Task: estimate the B3LYP-D4/C-PCM with no outer waters result for the aqueous species VCl(OH)3(H2O)⁻ (trigonal bipyramidal, triplet).
Answer: d(V–Cl) 2.445 angstrom, vanadium–hydroxide bond length 1.887 angstrom and d(V–OH2) 2.182 angstrom